DFT results

We ran PBEsol on HSE06 geometries on a lanthanum-on-hafnium substitution next to a lanthanum-on-hafnium substitution in baddeleyite-type hafnium oxide (charge -1, spin 1/2, about C1 symmetry, nucleus: Hf with 7 O at 2.05 to 2.24 Å, 2.15 Å from the atom with the most spin) (remark: this charge is never the stable one; the isotropic part lacks core polarization) and found that its ¹⁷⁷Hf Fermi contact hyperfine interaction is -14.4 MHz and its axial part (A∥ − A_iso)/2 of the ¹⁷⁷Hf hyperfine tensor is -0.56 MHz.